Calculated properties

## LiBa3Nb2O9 (P-3m1), neutral O vacancy (next to 2 Nb), vs. pure elements, 45 atoms/cell
DFT-PBEsol results
E_form: -0.20 eV

## MnPdTe4, (010) film, about 8 Å thick ({11-20} on the underlying hexagonal axes), with Cd for the outermost Mn
DFT (r2SCAN) results
remark: doubtful
spin polarization around the Fermi energy: 7.69 %

## Nb2TiSe6 (C2/m), 2D sheet, 1-layer
HSE06+D3(BJ) results
work function φ: 5.11 eV

## Pd4In3Al (R3), Cd atom occupying an In lattice site, substituted fraction x = 1/12
hybrid DFT (HSE06) results
mean density of states in a window of roughly ±0.4 eV centred on EF: 0.289 states/eV per atom

## Rb2ZnAsH(100) surface (P21/m), slab thickness = 13.4 Å
DFT-PBEsol results
surface energy γ: 0.12 J/m^2

## W2Pt4Ni3(001) surface (C2/m), slab thickness = 15.1 Å
DFT (r2SCAN) results
work function φ: 4.99 eV

## W2Nb2VCr3C6 (Pm)
DFT (r2SCAN) results
remark: doubtful: the cell and its end members may not have kept one structure
alloy formation enthalpy from the R3m parent compounds WNbV2C3 and WNbCr2C3: 14.77 meV atom⁻¹

## PdAu6Cu (P4/mmm), neutral Au vacancy (next to 8 Au and 4 Pd), 32-atom cell
DFT (r2SCAN) results
mean density of states in a window of roughly ±0.4 eV centred on EF: 0.306 states/eV per atom